| formula | space group | system | method | remark | result | experiment |
|---|---|---|---|---|---|---|
| ZrNb3Si4 | Pm, no. 6 | - | revTPSS | - | density of states N(E) averaged over approximately EF ± 0.2 eV 0.550 states/eV per atom | - |
| Pb2InVO6 | P4/mmm | - | r2SCAN | - | E_form -1.73 eV per atom | - |
| ZrHf2SSe5 | P3m1, no. 156 | - | r2SCAN+rVV10 | - | minimum optical phonon frequency ω_min at the Γ point (imaginary modes negative) 18.27 cm-1 | - |
| FeNi3B4 | Pm | +1.8% shear strain between [010] and [001] | MACE-MPA-0 (machine-learned potential) | - | elastic strain energy 1.154 meV atom⁻¹; shear component of the stress tensor 2.597 GPa | - |
| tin(IV) selenide | - | free-standing 2D crystal, +2.4% equibiaxial in-plane strain | SevenNet-l3i5 (machine-learned potential) | - | elastic strain energy 7.964 meV atom⁻¹; mean in-plane 2D stress (positive = tensile) 1.132 N/m | - |
| NbW7 | Im-3m, no. 229 | lattice parameters set to NbAg7 values | PBE | - | density of states N(E) averaged over approximately EF ± 0.2 eV 0.466 states/eV per atom | - |
| cubic perovskite strontium manganite | - | at a pressure of 4.5 GPa | rSCAN | - | magnetic moment per atom 0.61 μ_B/atom | - |
| ordered In0.5Ga0.5N | P3m1, no. 156 | under uniaxial strain of +3% in the [11-20] direction | PBE | - | mean ε_trans -0.803 % | - |
| Sc5In2N7 | I4/mmm | -1% biaxial strain in the (110) plane | r2SCAN | - | electron effective mass m* 0.29 mₑ | - |
| In4PN3 | P-43m, no. 215 | - | r2SCAN | - | atomic volume 17.9 A^3/atom | - |
| vanadium diselenide | P-3m1, no. 164 | - | PBE+D3(BJ) | not the ground state | density of states N(E) averaged over approximately EF ± 0.2 eV 0.646 states/eV per atom; mean Fermi velocity ⟨vF⟩ 3.336 10⁵ m/s; spin polarisation in the vicinity of the Fermi level 0.27 %; largest on-site spin moment 0.485 Bohr magnetons | - |
| HfSnO4 | P-4m2, no. 115 | at a pressure of 3 GPa | LDA | - | atomic volume 10.7 A^3/atom | - |
| CsInS2 | I-42d, no. 122 | - | PBEsol | - | orientationally averaged effective hole mass (harmonic average) 0.975 mₑ | - |
| Ru2N | R-3m, no. 166 | - | r2SCAN | - | atomic volume 11.0 A^3/atom | - |
| RbKS3 | Cmc21 | +1.5% uniaxial strain along [001] | PBEsol | - | elastic strain energy 0.247 meV atom⁻¹; axial stress under uniaxial loading (tensile positive) 0.234 GPa | - |
| PtCdSeTe | P4/mmm, no. 123 | lattice parameters set to PtGeSeTe values | LDA | - | density of states N(E) averaged over approximately EF ± 0.2 eV 0.399 states/eV per atom | - |
| ZrSiC2 | P3m1, no. 156 | - | PBE | doubtful | electron effective mass m* 0.63 mₑ | - |
| HfZrTi2Si2Ge2 | Pm | - | SCAN | - | density of states N(E) averaged over approximately EF ± 0.4 eV 0.338 states/eV per atom | - |
| NbW2GeSi5 | Cm, no. 8 | - | r2SCAN | - | density of states N(E) averaged over approximately EF ± 0.2 eV 0.249 states/eV per atom | - |
| ordered Sc0.5In0.5N | R-3m, no. 166 | - | PBEsol | - | atomic volume 11.9 A^3/atom | - |
| ordered ZnIn0.5Al1.5O4 | R-3m, no. 166 | - | LDA | - | E_form -2.73 eV per atom | - |
| ordered Ta2Mo0.5W0.5Co | P4/mmm, no. 123 | +2.25% (110) biaxial strain | WC | - | magnetic moment per atom 0.26 μ_B/atom | - |
| AlB3N3P | P3m1, no. 156 | - | GW (G₀W₀@PBE) | - | calculated minimum direct band gap 2.469 eV | - |
| hexagonal niobium diboride | - | - | PBEsol | - | density of states N(E) averaged over approximately EF ± 0.2 eV 0.330 states/eV per atom; mean Fermi velocity ⟨vF⟩ 8.351 10⁵ m/s; G_VRH 220.8 GPa; VRH-averaged elastic modulus E 532.8 GPa; elastic stiffness coefficient c11 621.2 GPa; elastic stiffness coefficient c12 121.4 GPa | Young's modulus = 630 GPa |